Computed values

With PET-OMAD-S (machine-learned potential), we obtain for ordered AlP$_{0.875}$As$_{0.125}$ (space group R3m) a bulk modulus B of 81 GPa.
With r2SCAN meta-GGA, we obtain for ordered Ga$_{0.5}$Al$_{0.5}$Sb (space group I$\bar{4}$2d) a mean atomic volume of 29.2 Å^3/atom.